B2 PdAl in Pm$\bar{3}$m | DFT (PBEsol) (remark: without LO-TO splitting) | top optical phonon: 239 cm⁻¹